crystal & symmetry & functional & result & measured \\
\hline
monoclinic Cu3Sn4 intermetallic & C2/m, monoclinic & DFT-r2SCAN & plasma frequency 6.82 eV; rms Fermi velocity 10.3 ×10⁵ m/s; resistivity times mean free path 11.5 ×10⁻¹⁶ Ω m²; lowest plasma frequency 6.43 eV; highest plasma frequency 7.36 eV; resistivity times mean free path along best axis 9.92 ×10⁻¹⁶ Ω m² & - \\
tetragonal nickel platinum antimonide Ni2PtSb & P4/mmm, tetragonal & DFT-r2SCAN & states at Fermi level with spin-orbit coupling 0.51 per eV per atom & - \\
monoclinic Na2Gd2MgSi4O12F2 & P21/c, monoclinic & DFT-r2SCAN & Curie Weiss temperature -2.6 K & - \\
orthorhombic Mo2RhIr5 intermetallic & Amm2, orthorhombic & DFT-r2SCAN & states at the Fermi level per eV per atom of its element (Mo 4d) 0.67; states at the Fermi level per eV per atom of its element (Rh 4d) 0.60; states at the Fermi level per eV per atom of its element (Ir 5d) 0.48 & - \\
hexagonal ErRhIn intermetallic & P-62m, hexagonal & DFT-r2SCAN & wavelength (dip in reflectance) 560 nm; reflectance (dip in reflectance) 45 % & - \\
orthorhombic iron ruthenium silicide FeRuSi2 & Pmma, orthorhombic & DFT-r2SCAN & electrons per atom (filled shells, Fe 3d) 7.2; band centre from the Fermi level (filled shells, Fe 3d) -2.53 eV; electrons per atom (filled shells, Ru 4d) 7.6; band centre from the Fermi level (filled shells, Ru 4d) -3.91 eV; electrons per atom (filled shells, Si 3p) 2.6; band centre from the Fermi level (filled shells, Si 3p) -5.93 eV & - \\
monoclinic InSb3S6 & P21/m, monoclinic & r2SCAN+rVV10 & gap slope with pressure -2.2 meV/GPa; calculated gap slope with log volume 0.03 eV; calculated least direct gap slope with log volume 1.46 eV; hydrostatic bulk modulus 13.6 GPa & - \\
triclinic C9H15NO2 & P1, triclinic & r2SCAN+rVV10 shifted to the HSE06 gap & refractive index at long wavelengths 1.59; electronic permittivity 2.53; refractive index at 589 nm 1.61; birefringence at long wavelengths 0.112; birefringence at 589 nm 0.119; Abbe number 58 & - \\
Zr3Pd3Sb4 & I-43d & DFT-r2SCAN & quadrupole coupling size (Sb) 152 MHz; highest NQR line (Sb) 45.6 MHz & - \\
Mn4Nb2O9 & Cc & DFT-HSE06 & sizes of the largest moments within atomic spheres (Mn) 4.19 μB & Mn4Nb2O9 (P-3c1): ordered moment = 5 μB (for Mn, approximate, neutron diffraction) \\
Nb13Ru3 & Amm2 & DFT-r2SCAN & unscreened plasma energy of free electrons 5.73 eV; least unscreened plasma energy over polarisations 5.58 eV; lowest plasmon 10.80 eV; plasmonic quality −ε1/ε2 at 633 nm 0.28; sunlight absorbed by an opaque piece 31 %; daylight through a 10 nm film 15 % & - \\
AcMo(PO4)2 & P-3 & r2SCAN+U & effective density of valence states at 300 K 3.4e+20 per cm³; distance to the next valence band of its spin 0.12 eV; distance to the valence top of the other spin 1.60 eV & - \\
MgNiRhSn & F-43m & DFT-r2SCAN & bulk modulus 146 GPa & - \\
YbCmV2O8 & I-4m2 & DFT-r2SCAN & volume 14 Å³ per atom & - \\
orthorhombic Ba2GaSbS5 & Cmc21, orthorhombic & r2SCAN+rVV10 & electron density of states mass 0.52 m_e; effective density of conduction states at 300 K 9.4e+18 per cm³; distance to the next conduction band 0.26 eV; hole mass 1.1 m_e; hole density of states mass 2.3 m_e; effective density of valence states at 300 K 8.6e+19 per cm³ & - \\
tetragonal thorium iridium silicide ThIrSi3 & I4mm, tetragonal & DFT-r2SCAN & states at the Fermi level per eV per atom of its element (Th 6d) 0.44; states at the Fermi level per eV per atom of its element (Th 5f) 0.30; states at the Fermi level per eV per atom of its element (Ir 5d) 0.23; states at the Fermi level per eV per atom of its element (Si 3p) 0.18 & - \\
rhombohedral Ba4N12Te & R-3, rhombohedral & DFT-r2SCAN & mean Bader charge (Ba) 1.44 e; mean Bader charge (N) -0.36 e; mean Bader charge (Te) -1.44 e & - \\
triclinic copper tantalum fluoride CuTa2F12 & P-1, triclinic & r2SCAN+U+rVV10 & field gradient Vzz (Cu) 26.1 ×10²¹ V/m²; field gradient's asymmetry (Cu) 0.82; quadrupole coupling size (Cu) 139 MHz; highest NQR line (Cu) 76.8 MHz; field gradient Vzz (Ta) -9.92 ×10²¹ V/m²; field gradient's asymmetry (Ta) 0.92 & - \\
orthorhombic SrAu2In5 intermetallic & Immm, orthorhombic & DFT-r2SCAN & resistivity times mean free path along worst axis 22.2 ×10⁻¹⁶ Ω m² & - \\
orthorhombic V3MnFe2 intermetallic & Cmmm, orthorhombic & DFT-r2SCAN & volume 13 Å³ per atom & - \\
triclinic silver cadmium chloride Ag5CdCl12 & P-1, triclinic & r2SCAN+rVV10 & energy above hull 16 meV/atom; cohesive energy 2.53 eV/atom; density 4.12 g/cm³ & - \\
CsNaRuF6 & P312 & DFT-r2SCAN & energy of formation -2.5 eV per atom & - \\
monoclinic Cm(NO3)(SO4)·3H2O & P21/m, monoclinic & r2SCAN+rVV10 & electron density of states mass 6.6 m_e; effective density of conduction states at 300 K 4.3e+20 per cm³; distance to the next conduction band of its spin 0.16 eV; hole mass 27 m_e; hole density of states mass 15 m_e; effective density of valence states at 300 K 1.5e+21 per cm³ & - \\
tetragonal Sr2RhAu3Sn4 intermetallic & P-4m2, tetragonal & DFT-r2SCAN & volume 24 Å³ per atom & - \\
Ba3PtAg & Cmmm & DFT-r2SCAN & resistivity times mean free path along worst axis 66.0 ×10⁻¹⁶ Ω m² & - \\
Rb4PtO4 & C2/m & DFT-HSE06 & calculated band gap 1.5 eV & - \\
monoclinic silver plutonium bromide Ag3PuBr7 & Cm, monoclinic & r2SCAN+rVV10 shifted to the HSE06 gap & calculated onset above band gap 0.02 eV; onset of direct absorption at 10 per μm 1.19 eV; direct absorption at 589 nm 5.7 per μm; efficiency of an ideal solar cell 0.5 μm thick by direct absorption 32.3 % & - \\
Ba4Pt3Ag & Pmm2 & DFT-r2SCAN & reflectance (450 nm) 42 %; reflectance (550 nm) 41 %; reflectance (633 nm) 41 %; reflectance (650 nm) 41 % & - \\
monoclinic actinium ruthenium oxide Ac5Ru2O12 & C2/m, monoclinic & DFT-HSE06 & calculated least direct gap 1.77 eV & - \\
tetragonal potassium chromium oxide K4CrO5 & I4, tetragonal & DFT-r2SCAN & energy above hull 92 meV/atom; cohesive energy 3.88 eV/atom; density 2.87 g/cm³ & - \\
NiTiO3 & P1 & r2SCAN+U & electron mass (at 7° from the normal to the bc plane) 7.6 m_e; electron mass (at 12° from b) 13 m_e; electron mass (at 7° from c) 23 m_e & - \\
LaScSi & P4/nmm & DFT-r2SCAN & volume 26 Å³ per atom & - \\